First-principles data

PBEsol predicts that a monoclinic Ti8C2N3(110) slab (space group C2/m) (thickness t = 10.2 Å) has an average DOS within approximately ±0.2 eV of the Fermi level of 0.834 states/eV per atom.